Computed values

a free-standing Hf0.5Zr0.5O2 slab (parent phase: polar orthorhombic Pca21, orientation: (001), cation layers: 6) (polar axis ∥ c, Hf–Zr alternating planes, 1×2 cell, 2(OH⁻ on +P face + H⁺ on −P face), 2 Lu on Hf and 1 V_O per 53 Å² cell, dopants at the −P surface, in its outermost cation layer) was studied in PBEsol on r2SCAN+rVV10 geometries (remark: the same calculation in r2SCAN+rVV10 missed its lab check; includes a rearrangement of a face with the dopants in the middle), where its Lu segregation energy relative to the film centre, negative when favourable equals -0.190 eV per Lu.